First-principles data

- Ca<sub>6</sub>Pd<sub>5</sub> [#71]: r2SCAN compression modulus 50 GPa